DFT results

EAM (force field) predicts that trigonal Co1 Pt1 (space group P3̄m1) has an elastic constant C44 of 62.18 GPa, a Poisson's ratio (Hill average) of 0.373, a longitudinal speed of sound in a polycrystal of 4.414 km/s, a transverse speed of sound in a polycrystal of 1.986 km/s and an elastic Debye temperature of 283.4 K. PET-OMat-S (machine-learned potential) gives tetragonal Al2 Mo1 Rh3 (space group P4/mmm) an elastic constant C44 of 144.0 GPa, a Poisson's ratio (Hill average) of 0.263, a longitudinal speed of sound in a polycrystal of 6.409 km/s, a transverse speed of sound in a polycrystal of 3.636 km/s and an elastic Debye temperature of 500.6 K. PBEsol gives LiLuSe2 (space group R-3m) an elastic constant C44 of 24.03 GPa, a Poisson's ratio (Hill average) of 0.231, a longitudinal speed of sound in a polycrystal of 3.657 km/s, a transverse speed of sound in a polycrystal of 2.164 km/s and an elastic Debye temperature of 257.4 K. PET-OMat-S (machine-learned potential) predicts that hexagonal As1 Ba3 Na3 Sb2 (space group P6̄2m) has an elastic constant C44 of 20.30 GPa, a Poisson's ratio (Hill average) of 0.235, a longitudinal speed of sound in a polycrystal of 3.417 km/s, a transverse speed of sound in a polycrystal of 2.012 km/s and an elastic Debye temperature of 203.7 K.